Simulation summary

H-covered Si(001)-(2×1) with unrebonded SB step edges, apart from the reacting sites, reaction GeH4(g) → GeH3* + H* (dissociative adsorption) at two neighbouring atoms of a step's edge (bare Si and bare Si), 4.73 nm² surface cell by r²SCAN+rVV10 => TS distance between the Ge and Si atoms that become bonded 3.36 angstrom, TS distance between the H and Si atoms that become bonded 1.70 angstrom, d(Ge–H) at the TS (bond cleaved) 1.73 angstrom, lower bound on the imaginary frequency of the transition state 62 1/cm